Simulation summary

RuCp2 adsorbed on hydroxylated MgO(111), with 13.1 bridging OH per nm² (non-dissociative adsorption, θ = 1.09 nm⁻²) was studied in r2SCAN+rVV10, where its Bader net charge on the adsorbed molecule or its fragments equals 0.00 e and its adsorbate-induced shift of the vacuum level equals 0.11 eV.
Within rev-vdW-DF2, Ru/Si-terminated CsCl-type RuSi(110) precovered with 14.4 Si per nm², with C2 adsorbed (A = 0.97 nm²) is found to have a net adsorbate charge (Bader partitioning of the electron density) of -2.83 e, an adsorption-induced work function change of 0.06 eV and an ω$_{max}$ of the adsorbate (harmonic) of 1305 cm⁻¹.
Within rev-vdW-DF2, CH3C(CH2)(CH3)N adsorbed on Si-terminated TaSi2(10-12) precovered with 15.7 Si per nm² (1.53 nm² cell) (remark: the layer rearranges into a lower form than its reference; the layer has a lower arrangement that the search missed; the layer is metastable) is found to have a net adsorbate charge (Bader partitioning of the electron density) of -2.06 e, an adsorption-induced work function change of -0.36 eV and an ω$_{max}$ of the adsorbate (harmonic) of 3018 cm⁻¹.
Within rev-vdW-DF2, Br/Al$_{3}$Ti(110) (adatom, Al-terminated surface, preadsorbed Al(CH$_{3}$) at 5.7 nm⁻²) (A = 1.4 nm²) (remark: an adsorbed state may be short-lived; the layer has a lower arrangement that the search missed; the search may have missed a lower arrangement of the layer) is found to have a net adsorbate charge (Bader partitioning of the electron density) of -0.78 e, an adsorption-induced work function change of 0.17 eV and an ω$_{max}$ of the adsorbate (harmonic) of 135 cm⁻¹.
Within rev-vdW-DF2, TiI4 adsorbed on Al-terminated γ-TiAl(110) precovered with 3.7 CH3CH(CH2)CH3 per nm² (A = 1.37 nm²) (remark: the surface itself rearranges; an adsorbed state may be short-lived; may include a further rebuilding of the surface) is found to have a net adsorbate charge (Bader partitioning of the electron density) of -0.32 e, an adsorption-induced work function change of 0.44 eV and an ω$_{max}$ of the adsorbate (harmonic) of 306 cm⁻¹.
ZrCl$_{4}$ adsorbate on the clean (0001) surface of rhenium (non-dissociative adsorption, θ = 0.95 nm⁻²) was studied in r2SCAN+rVV10, where its Bader net charge on the adsorbed molecule or its fragments equals -0.67 e and its work function change upon adsorption equals -0.50 eV.
Within rev-vdW-DF2, atomic H adsorbed on Si-terminated NbSi2(10-12) precovered with 3.9 SiCl per nm² (1.53 nm² cell) is found to have a net adsorbate charge (Bader partitioning of the electron density) of -0.55 e, an adsorption-induced work function change of -0.01 eV and an ω$_{max}$ of the adsorbate (harmonic) of 1345 cm⁻¹.
(CH$_{3}$)$_{3}$CNH$_{2}$ on Ru(0001) with 1.9 preadsorbed MeCp ligands per nm² (A = 1.59 nm²) was studied in rev-vdW-DF2, where its net adsorbate charge (Bader partitioning of the electron density) equals 0.07 e, its adsorption-induced work function change equals -0.43 eV and its ω$_{max}$ of the adsorbate (harmonic) equals 3329 cm⁻¹.
Within rev-vdW-DF2, HI(ads) on Si-terminated t-MoSi$_{2}$(112) (I precoverage = 6.5 nm⁻²) (A = 1.24 nm²) (remark: the surface itself rearranges; the layer has a lower arrangement that the search missed) is found to have a net adsorbate charge (Bader partitioning of the electron density) of -0.03 e, an adsorption-induced work function change of 0.14 eV and an ω$_{max}$ of the adsorbate (harmonic) of 2031 cm⁻¹.
H$_{2}$O on O/Ir(211) at an O precoverage of 9.1 atoms/nm² (A = 1.09 nm²) was studied in rev-vdW-DF2 (remark: the layer has a lower arrangement that the search missed; the search may have missed a lower arrangement of the layer), where its net adsorbate charge (Bader partitioning of the electron density) equals 0.13 e, its adsorption-induced work function change equals -0.39 eV and its ω$_{max}$ of the adsorbate (harmonic) equals 3627 cm⁻¹.
Within rev-vdW-DF2, CH2C adsorbed on Al/Rh-terminated RhAl(110) precovered with 4.9 AlCl per nm² (1.01 nm² cell) is found to have a net adsorbate charge (Bader partitioning of the electron density) of -0.92 e, an adsorption-induced work function change of -0.20 eV and an ω$_{max}$ of the adsorbate (harmonic) of 3042 cm⁻¹.
Within rev-vdW-DF2, the I adatom on Cl-precovered, Si-terminated NiSi$_{2}$(111) (8.7 Cl/nm²) (A = 1.15 nm²) (remark: the surface itself rearranges; the layer rearranges into a higher form than its reference, and a lower one may exist) is found to have a net adsorbate charge (Bader partitioning of the electron density) of -0.35 e, an adsorption-induced work function change of -0.16 eV and an ω$_{max}$ of the adsorbate (harmonic) of 137 cm⁻¹.
Within rev-vdW-DF2, SiH$_{3}$/Mo$_{3}$Si(110) (Si termination, CO precoverage 3.0 nm⁻²) (A = 1.35 nm²) is found to have a net adsorbate charge (Bader partitioning of the electron density) of -0.29 e, an adsorption-induced work function change of -0.17 eV and an ω$_{max}$ of the adsorbate (harmonic) of 2195 cm⁻¹.
CH$_{3}$ on Al-terminated RuAl(100) with 2.5 acac nm⁻² preadsorbed (1.61 nm² cell, acac: acetylacetonate) was studied in rev-vdW-DF2, where its net adsorbate charge (Bader partitioning of the electron density) equals -0.78 e, its adsorption-induced work function change equals 0.03 eV and its ω$_{max}$ of the adsorbate (harmonic) equals 2985 cm⁻¹.
Within rev-vdW-DF2, CO adsorbed on Si-terminated tetragonal WSi2(112) precovered with 9.6 CO per nm² (A = 1.24 nm²) (remark: the surface itself rearranges; an adsorbed state may be short-lived; the layer has a lower arrangement that the search missed; the search may have missed a lower arrangement of the layer; may include a further rebuilding of the surface; the layer is metastable) is found to have a net adsorbate charge (Bader partitioning of the electron density) of -0.45 e, an adsorption-induced work function change of -0.10 eV and an ω$_{max}$ of the adsorbate (harmonic) of 1893 cm⁻¹.
Si(OEt)4 adsorbed on hydroxylated wurtzite ZnO(0001), with 5.6 bridging OH per nm² (non-dissociative adsorption, θ = 0.92 nm⁻²) was studied in r2SCAN+rVV10 (remark: the slab has an unscreened polarization field; a bond of the surface opens), where its Bader net charge on the adsorbed molecule or its fragments equals 0.05 e and its adsorbate-induced shift of the vacuum level equals 0.79 eV.
Rh(hfac)(CO)2 adsorbed on Rh(111) precovered with 7.6 O per nm² (1.57 nm² cell, hfac: hexafluoroacetylacetonate) was studied in rev-vdW-DF2 (remark: the layer rearranges into a higher form than its reference, and a lower one may exist; the layer has a lower arrangement that the search missed; the search may have missed a lower arrangement of the layer), where its net adsorbate charge (Bader partitioning of the electron density) equals -0.11 e, its adsorption-induced work function change equals -0.15 eV and its ω$_{max}$ of the adsorbate (harmonic) equals 3141 cm⁻¹.
Zr(N(CH3)2)2Cp adsorbed on Al-terminated D023-ZrAl3(110) was studied in rev-vdW-DF2, where its net adsorbate charge (Bader partitioning of the electron density) equals -0.48 e, its adsorption-induced work function shift Δφ for a surface area of 2.45 nm² per adsorbate equals -0.56 eV and its ω$_{max}$ of the adsorbate (harmonic) equals 3154 cm⁻¹.
Within rev-vdW-DF2, Al(CH$_{3}$)$_{3}$ adsorbed on CH$_{3}$-precovered Mo(321) with 7.2 CH$_{3}$ per nm² (A = 1.11 nm²) (remark: it may split as it lands; the search may have missed a lower arrangement of the layer) is found to have a net adsorbate charge (Bader partitioning of the electron density) of -0.03 e, an adsorption-induced work function change of 0.35 eV and an ω$_{max}$ of the adsorbate (harmonic) of 2997 cm⁻¹.
BCl$_{3}$ on hydroxylated α-Al$_{2}$O$_{3}$(1$\bar{1}$02) (4.1 terminal OH, 4.1 bridging OH per nm²) (non-dissociative adsorption, θ = 0.82 nm⁻²) was studied in r2SCAN+rVV10, where its Bader net charge on the adsorbed molecule or its fragments equals -0.02 e and its adsorbate-induced shift of the vacuum level equals 0.69 eV.
O$_{3}$ adsorption on fluorinated bixbyite Y$_{2}$O$_{3}$(111), F coverage 9.3 nm⁻² (non-dissociative adsorption, θ = 0.52 nm⁻²) was studied in r2SCAN+rVV10 (remark: the gap nearly closes, so it's sensitive to the cell and method; one of several forms of this termination), where its Bader net charge on the adsorbed molecule or its fragments equals -0.45 e, its adsorbate-induced shift of the vacuum level equals 0.51 eV and its absolute value of the Hirshfeld magnetic moment on the adsorbate equals 0.51 μ_B.
the Si$_{2}$Cl$_{6}$ adsorbate on the Co/Si-terminated CoSi(100) slab with a pre-existing Si adlayer of 13.7 atoms nm⁻² (A = 1.17 nm²) was studied in rev-vdW-DF2, where its net adsorbate charge (Bader partitioning of the electron density) equals -0.08 e, its adsorption-induced work function change equals -0.05 eV and its ω$_{max}$ of the adsorbate (harmonic) equals 582 cm⁻¹.
Al(CH$_{3}$)$_{3}$/Al$_{3}$Ta(110) (Al termination, CH$_{3}$ precoverage 8.6 nm⁻²) (A = 1.4 nm²) was studied in rev-vdW-DF2 (remark: an adsorbed state may be short-lived; it may split as it lands; the layer has a lower arrangement that the search missed), where its net adsorbate charge (Bader partitioning of the electron density) equals -0.01 e, its adsorption-induced work function change equals 0.23 eV and its ω$_{max}$ of the adsorbate (harmonic) equals 3001 cm⁻¹.
acetic acid adsorbed on GaN(0001), with H on three in four of the top Ga atoms (non-dissociative adsorption, θ = 0.95 nm⁻²) was studied in r2SCAN+rVV10 (remark: the slab has an unscreened polarization field; at best metastable, as a reacted form is lower in r2SCAN+rVV10), where its Bader net charge on the adsorbed molecule or its fragments equals 0.01 e and its adsorbate-induced shift of the vacuum level equals -1.05 eV.
Within r2SCAN+rVV10, WF$_{6}$ on hydroxylated monoclinic ZrO$_{2}$(001) with 7.5 bridging OH per nm² (non-dissociative adsorption, θ = 0.93 nm⁻²) (remark: at best metastable, as a reacted form is lower in r2SCAN+rVV10) is found to have a Bader net charge on the adsorbed molecule or its fragments of -0.38 e and an adsorbate-induced shift of the vacuum level of 1.05 eV.
Within rev-vdW-DF2, Pt(cyclo[CCHCHCHCH])(CH3)3 adsorbed on Pt(111) (remark: an adsorbate's ring lies on the surface, and has nearly left its metal; a pose with a barely broken bond is lower; some starts fell apart, so it may be short-lived) is found to have a net adsorbate charge (Bader partitioning of the electron density) of 0.17 e, an adsorption-induced work function shift Δφ for a surface area of 1.29 nm² per adsorbate of -1.11 eV and an ω$_{max}$ of the adsorbate (harmonic) of 3096 cm⁻¹.
Within rev-vdW-DF2, CH$_{3}$ adsorbed on the Cl-precovered (6.6 nm⁻²), Al/Co-terminated CoAl(110) surface (A = 0.91 nm²) is found to have a net adsorbate charge (Bader partitioning of the electron density) of -0.49 e, an adsorption-induced work function change of -0.16 eV and an ω$_{max}$ of the adsorbate (harmonic) of 2993 cm⁻¹.
Within r2SCAN+rVV10, ZrCp(NMe2)3 adsorbed on a free monolayer of MoS2, with one top S in 16 missing (non-dissociative adsorption, θ = 0.72 nm⁻²) (remark: the gap nearly closes, so it's sensitive to the cell and method) is found to have a Bader net charge on the adsorbed molecule or its fragments of 0.06 e and an adsorbate-induced shift of the vacuum level of -0.33 eV.
ZnEt2 adsorbed on clean InAs(110) (non-dissociative adsorption, θ = 0.64 nm⁻²) was studied in r2SCAN+rVV10, where its Bader net charge on the adsorbed molecule or its fragments equals -0.06 e and its adsorbate-induced shift of the vacuum level equals -0.23 eV.
pyridine adsorbed on AlN(0001), with OH on three in four of the top Al atoms and H2O on the rest (non-dissociative adsorption, θ = 1.00 nm⁻²) was studied in r2SCAN+rVV10 (remark: the slab has an unscreened polarization field; the surface is metastable, as it has a lower form), where its Bader net charge on the adsorbed molecule or its fragments equals 0.09 e and its adsorbate-induced shift of the vacuum level equals -1.03 eV.
Zr(NEtMe)4 adsorbed on hydroxylated β-Ga2O3(010), with 5.8 terminal OH and 5.8 bridging OH per nm² (non-dissociative adsorption, θ = 0.49 nm⁻²) was studied in r2SCAN+rVV10 (remark: at best metastable, as a reacted form is lower in r2SCAN+rVV10), where its Bader net charge on the adsorbed molecule or its fragments equals 0.10 e and its adsorbate-induced shift of the vacuum level equals -0.09 eV.
acetic acid adsorbed on bare β-Si3N4(10-10) (non-dissociative adsorption, θ = 0.76 nm⁻²) was studied in r2SCAN+rVV10 (remark: at best metastable, as a reacted form is lower in r2SCAN+rVV10; a bond of the surface opens), where its Bader net charge on the adsorbed molecule or its fragments equals -1.50 e and its adsorbate-induced shift of the vacuum level equals -0.15 eV.